Q: What does ωB97X-D3(BJ) give for the transition state of the gas-phase ligand exchange SiH(N(CH3)2)3 + Al(CH3)3 → SiH(CH3)(N(CH3)2)2 + Al(N(CH3)2)(CH3)2 (singlet path)?
A: The Si-N distance (breaking bond) is 2.22 Å, the Si-N Mayer bond order (breaking bond) is 0.46, the Al-C distance (breaking bond) is 2.42 Å, the Al-C Mayer bond order (breaking bond) is 0.23, the Si-C distance (forming bond) is 1.95 Å and the Si-C Mayer bond order (forming bond) is 0.97.

Task: estimate the B3LYP-D4/C-PCM result for TS3 of the aqueous SiF₃-NHSi(NH₂)₃ + HF₂⁻ reaction (Si–N cleavage, cluster model of SiN_x) (3 further explicit waters, etchant at 1 mol/L, associative path; at this point: H transfer).
Answer: Si-N distance (bond to the leaving group) 1.932 Å and magnitude of the imaginary frequency 504 cm-1

Q: What does B3LYP-D4/C-PCM give for the first intermediate in the aqueous cleavage of the Si-N bond of Si(NH2)2(OH)-NH2 (a cluster model of silicon nitride) by HO2⁻ (keeping its O-O bond) (3 further explicit waters, etchant at 1 mol/L, associative path; at this point: adduct)?
A: The Si-N distance (bond to the leaving group) is 1.769 Å.

Task: estimate the B3LYP-D4/C-PCM result for Int-2 in the acidic hydrolytic breaking of the silicon–nitrogen bond of Si(NH₂)₂(OH)–NHSiH₃ (cluster model for silicon nitride) with aqueous H₃O⁺ (2 further explicit waters, etchant at 1 mol/L, associative path; at this point: adduct).
Answer: Si-N distance (bond to the leaving group) 1.749 Å

Q: What does B3LYP-D4/C-PCM give for the second intermediate in the aqueous cleavage of the Si-N bond of Si(OSiH3)(NH2)2-NHSiH3 (a cluster model of silicon oxynitride) by HO2⁻ (keeping its O-O bond) (3 further explicit waters, etchant at 1 mol/L, associative path; at this point: adduct)?
A: The Si-N distance (bond to the leaving group) is 2.088 Å.